First-principles data

CH4 (I-43m), at 1.5 GPa
functional: vdW-DF3-opt2
remark: doubtful: the pseudopotential, basis or grid may have caused an error
volume: 7.6 Å³ per atom

Y$_{6}$InAgZn$_{4}$ (I4/mmm)
functional: LDA
calculated band gap: 0.00 eV

ordered Mg$_{0.5}$Hg$_{0.5}$Te (P$\bar{4}$m2), biaxial ε$_{∥}$ = -0.5%, (001) plane
functional: vdW-DF3-opt1
calculated band gap: 0.55 eV

InBSb$_{2}$ (Pmm2)
functional: PBEsol
formation energy: 0.91 eV per atom

ZrSn$_{2}$S$_{3}$Se$_{3}$ (P3m1), (0001) in-plane biaxial strain of +1%, no out-of-plane cell relaxation
functional: r2SCAN+D3(BJ)
lowest optical phonon at the zone centre (negative if imaginary): 19.06 cm⁻¹

BaCa3Zn4Ge4 (C2/m), -2.4% uniaxial strain along [001]
functional: vdW-DF2
volume: 25.3 Å³ per atom

In$_{2}$Bi$_{2}$Se$_{5}$ (P$\bar{3}$m1), (0001) in-plane biaxial strain of -4.5%, no out-of-plane cell relaxation
functional: rVV10
energy relative to the unstrained cell: 43.31 meV/atom
mean in-plane stress, positive in tension: -5.945 GPa

In$_{3}$AlP$_{3}$Sb (R3m)
functional: r2SCAN
remark: doubtful
mean electronic relative permittivity: 10.27
mean lattice thermal conductivity at 300 K: 20.14 W/(m K)
lattice thermal conductivity across the c axis at 300 K: 18.95 W/(m K)
lattice thermal conductivity along the c axis at 300 K: 22.54 W/(m K)
mean lattice thermal conductivity at 300 K with a single isotope of each element: 20.36 W/(m K)
long-wavelength refractive index (mean over directions): 3.205

V$_{3}$Cr$_{5}$ (P4/mmm)
functional: HISS+SOC
density of states within about 0.2 eV of the Fermi level: 0.403 states/eV per atom

ordered Sn$_{0.1}$Si$_{0.3}$Ge$_{0.6}$ (Cm)
functional: CAM-B3LYP
calculated smallest direct gap: 3.544 eV

FeNiP (P4/nmm)
functional: LDA
magnetic moment: 0.32 μB per atom

Cs$_{4}$TlBr$_{5}$ (I4), (001) in-plane biaxial strain of +1%, no out-of-plane cell relaxation
functional: PBEsol
remark: without LO-TO splitting
highest zone-center phonon: 81 cm⁻¹